SrCaSCl<sub>2</sub> (No. 10) | r²SCAN+D3(BJ) | mean distance from Ca to its 6 nearest neighbours: 2.815 Å | mean distance from Sr to its 6 nearest neighbours: 2.929 Å
Ca<sub>2</sub>ScAgTe<sub>4</sub> (No. 10) | HSE06 | mean distance from Ca to its 6 nearest neighbours: 3.170 Å